Computed values

At the PET-OMat-S (machine-learned potential) level, Ba₄SbI₂Cl₃ (Cm, No. 8) (remark: doubtful: the cell and its end members may not have kept one structure) shows an enthalpy of mixing ΔH_mix from the C2/m end members Ba₄SbI₅ and Ba₄SbCl₅ of 17.47 meV/atom.